Within rev-vdW-DF2 on r²SCAN+rVV10 geometries, the reaction Si-O + H2S → Si-SH + H-O of one molecule with one Si-O bond in a-SiO$_2$ (1 OH per 6 Si, Si$_{36}$O$_{75}$H$_6$ supercell) (attack at the Si of one SiO4 unit, 1.61 Å bond picked for low final-state energy, leaving O shared by 2 Si with a bridging angle of 141°) (remark: not checked against measurements; the glass is a bond-switching model) is found to have an energy of the molecule beside the bond before it reacts (relative to the free gas and the empty glass) of -0.21 eV.
Within GGA-PBEsol, the band of the Al-Mo stretch of Mo bonded to four Al and four Cl (mixed with the motion of the slab's own bonds; Al-Cl stretch of Cl bonded to Al and Mo; one mode per cell) at the reacting site after the step MoCl5 → MoCl4* + Cl* on clean Al(111) (slab model with a cell area of 1.1 nm²) (remark: such values missed their lab check in r2SCAN+rVV10; the product may have lower forms) is found to have a harmonic wavenumber of 342 cm-1.
Within r²SCAN, a Zn atom (bonded to 4 O; 2.54 Å from the defect) at interstitial H (charge -1; as a hydroxyl; nearest metals Zn at 2.3 Å, Zn at 2.5 Å, Zn at 2.5 Å, Zn at 2.6 Å and Zn at 2.9 Å) in amorphous multicomponent oxide with In, Ga and Zn cations in a mole ratio of 1:1:4 (remark: not checked against measurements; a learned potential made the glass; metals trap two of the electrons, and in HSE06 such forms are almost never as stable as charge +1; includes a lasting rearrangement of the glass; without the cell's charged background, about 0.2 eV higher per unit of positive charge; with the core hole its sign may differ) is found to have an initial-state Zn 1s binding-energy shift (relative to its element's mean in the defect-free film) of 0.26 eV and an initial-state Zn 1s binding-energy shift (relative to the same atom without the defect) of 0.06 eV.
Within r²SCAN+rVV10, the etch step (*O)SiF3 + *Si-F → *O-*Si + SiF4(g) (SiF4 leaving, with a neighbour's F; once the site has reacted with 1 HF) on α-quartz SiO2(0001) with 9.7 F per nm² (1.44 nm² cell) is found to have a change in the cell's outward dipole (at the transition state, from the surface before the step) of -0.14 e Å and a change in the cell's outward dipole (after the step, with any gaseous product gone, from the surface before the step) of 0.13 e Å.